Computed values

Ta2W2Se7Te [Pm, No. 6]
functional: HSE06+D3(BJ)
formation enthalpy: -0.70 eV atom⁻¹